Computed values

DFT-r2SCAN run on AlB2FeMn in No. 38 finished: electrons per atom (filled shells, Mn 3d) = 6.0, band centre from the Fermi level (filled shells, Mn 3d) = -2.44 eV, electrons per atom (filled shells, Fe 3d) = 6.9, band centre from the Fermi level (filled shells, Fe 3d) = -2.77 eV, electrons per atom (filled shells, Al 3p) = 2.2, band centre from the Fermi level (filled shells, Al 3p) = -4.72 eV
r2SCAN+rVV10 run on SrCuCrTe3 in P21/m finished: electrons per atom (filled shells, Te 5p) = 4.8, band centre from the valence band top (filled shells, Te 5p) = -3.27 eV